Simulation summary

* ZrAl3-type Pd3In (I4/mmm), -1% uniaxial strain along [001]: DFT-PBEsol average volume per atom 16 Å3/atom